First-principles data

| compound | case | method | remark | high-frequency relative permittivity ε∞ perpendicular to c | high-frequency relative permittivity ε∞ along c |
|---|---|---|---|---|---|
| wurtzite AlN with Zn on 12.5% of the cation sites and Mo on 4.17% of the cation sites | stress-free, one quasi-random Al40Zn6Mo2N48 cell | DFT-LDA | the same calculation in r2SCAN+rVV10 missed its lab check; the gap is narrow, which makes responses unsure | 5.48 | 6.11 |